DFT results

formula; space group; method; result
strontium palladium arsenide SrPd2As2; No. 139; r²SCAN; electronic density of states near the Fermi level (within about 0.2 eV) 0.379 states/eV per atom
Hf-Zr-Mo-Pt compound HfZrMoPt; No. 99; HSE; "electronic density of states near the Fermi level (within about 0.2 eV) 0.534 states/eV per atom; mean Fermi speed 4.744 10⁵ m/s"
InGa3BBi5; R3m; BLYP; electronic density of states near the Fermi level (within about 0.2 eV) 0.218 states/eV per atom
beta-molybdenum monoboride; No. 63; optB88-vdW; "electronic density of states near the Fermi level (within about 0.2 eV) 0.462 states/eV per atom; mean Fermi speed 5.694 10⁵ m/s"